DFT results

- hexagonal GaN, complex formed by substitutional Li on the Ga site and the F interstitial, charge -2, spin 1/2, about Cs symmetry, nucleus: F with 1 Li at 1.76 Å, part of the defect, 2.18 Å from the atom with the most spin: HSE06 (remark: in a test radical the isotropic part was over 25% off the all-electron value) principal fluorine-19 hyperfine coupling closest to zero 123 MHz, principal value of A(¹⁹F) with the second-largest magnitude 126 MHz, ¹⁹F hyperfine A-tensor eigenvalue with the largest absolute value 622 MHz, core-polarisation correction to a_iso(¹⁹F) -112 MHz